Task: estimate the r2SCAN+U result for Ba$_{2}$YMoO$_{6}$ (P2$_{1}$/c).
Answer: effective density of states in the valence band at 300 K 2.5e+20 cm^-3, spacing between the uppermost valence band and the next one of like spin 0.00 eV and ΔE to VB top of opposite spin 1.68 eV

Task: estimate the DFT-r2SCAN result for Ag$_{7}$Zn$_{2}$Ga$_{2}$ (Imm2).
Answer: mean Bader effective charge Q$_{B}$ of Ag -0.15 e, mean Bader effective charge Q$_{B}$ of Zn 0.29 e and mean Bader effective charge Q$_{B}$ of Ga 0.24 e

Q: What does r2SCAN+rVV10 give for MgCdTe2 (Pmn21)?
A: The electric field gradient V$_{zz}$ at Mg is 0.063 ×10²¹ V/m², the EFG asymmetry (Mg) is 0.31, the Mg NQCC (absolute value) is 0.301 MHz, the position of the highest-frequency peak in the magnesium NQR spectrum is 0.089 MHz, the electric field gradient V$_{zz}$ at Cd is 0.158 ×10²¹ V/m² and the EFG asymmetry (Cd) is 0.40.

Q: What does r2SCAN shifted to the HSE06 gap give for Sr$_{2}$Bi$_{2}$O$_{7}$ (Imma)?
A: The long-wavelength refractive index is 2.14, the electronic contribution to the dielectric constant is 4.58, the index of refraction n for 589 nm light is 2.34, the Δn(λ → ∞) is 0.018, the birefringence at 589 nm is 0.022 and the absorption threshold for vertical transitions at α = 1 μm⁻¹ is 2.00 eV.

Q: What does DFT-r2SCAN give for CrMnZn (Imm2)?
A: The μ_Cr is -3.23 Bohr magnetons and the μ_Mn is 3.70 Bohr magnetons.

Q: What does DFT-r2SCAN give for YCoGa$_{4}$ (Pmma)?
A: The mean Bader effective charge Q$_{B}$ of Y is 1.60 e, the mean Bader effective charge Q$_{B}$ of Co is -0.69 e and the mean Bader effective charge Q$_{B}$ of Ga is -0.23 e.

Task: estimate the r2SCAN+rVV10 result for Ba$_{8}$Sb$_{4}$H$_{2}$O (I4/mmm).
Answer: mean Bader effective charge Q$_{B}$ of Ba 1.31 e, mean Bader effective charge Q$_{B}$ of Sb -1.88 e, mean Bader effective charge Q$_{B}$ of O -1.48 e and mean Bader effective charge Q$_{B}$ of H -0.73 e

Task: estimate the r2SCAN+rVV10 result for Cs$_{2}$SrGeCl$_{6}$ (Fm$\bar{3}$m).
Answer: electric field gradient V$_{zz}$ at Cs 0.00 ×10²¹ V/m², electric field gradient V$_{zz}$ at Sr 0.00 ×10²¹ V/m², electric field gradient V$_{zz}$ at Ge 0.00 ×10²¹ V/m², electric field gradient V$_{zz}$ at Cl 6.55 ×10²¹ V/m², EFG asymmetry (Cl) 0.00 and Cl NQCC (absolute value) 12.9 MHz

Task: estimate the DFT-r2SCAN result for Sc$_{6}$Pd$_{5}$Ga (Cmmm).
Answer: ε$_{2}$ at 0.5 eV excluding the intraband (Drude) term 59, ε$_{2}$ at 0.75 eV excluding the intraband (Drude) term 34, ε$_{2}$ at 1 eV excluding the intraband (Drude) term 17, ε$_{2}$ at 1.25 eV excluding the intraband (Drude) term 9.7, ε$_{2}$ at 1.5 eV excluding the intraband (Drude) term 8.2 and ε$_{2}$ at 2 eV excluding the intraband (Drude) term 6.1

Task: estimate the r2SCAN+rVV10 result for BaPdTe (I41md).
Answer: shear modulus G 25.4 GPa, Young's modulus of elasticity 66.7 GPa, Poisson's ratio σ 0.31, density ρ 7.08 g/cc, inverse volume compressibility 58.8 GPa and universal anisotropy 0.13

Task: estimate the DFT-r2SCAN result for Pt5Cu (C2/m).
Answer: real part of the dielectric function at 633 nm -22 and dielectric loss factor ε″ at 633 nm wavelength 20

Task: estimate the r2SCAN shifted to the HSE06 gap result for Mg4V2O9 (P-3c1).
Answer: n(E ⊥ c) at 589 nm 2.31 and refractive index for 589 nm light polarised parallel to the c-axis 2.22

Task: estimate the DFT-r2SCAN result for CaCoOS (P6$_{3}$mc).
Answer: ⟨μ$_{spin}$(Co)⟩ including induced moments 3 Bohr magnetons

Task: estimate the DFT-r2SCAN result for Er$_{3}$Ir$_{3}$Ga$_{8}$ (Immm).
Answer: mean Bader atomic volume of erbium 15.7 Å^3, mean Bader atomic volume of iridium 21.3 Å^3 and mean Bader atomic volume of gallium 17.0 Å^3

Q: What does DFT-r2SCAN give for Y$_{2}$TiPt$_{3}$Ge$_{4}$ (P$\bar{4}$m2)?
A: The small-sphere absorption in water over the 400–700 nm range is 16 μm²/μm³ and the small-sphere absorption in water over the 700–1350 nm range is 5.8 μm²/μm³.

Q: What does DFT-r2SCAN give for TiNbAuZn (Pmmm)?
A: The Nb NQCC (absolute value) is 30.4 MHz, the position of the highest-frequency peak in the niobium NQR spectrum is 5.04 MHz, the electric field gradient V$_{zz}$ at Zn is -4.41 ×10²¹ V/m², the EFG asymmetry (Zn) is 0.41, the Zn NQCC (absolute value) is 13.0 MHz and the position of the highest-frequency peak in the zinc NQR spectrum is 3.78 MHz.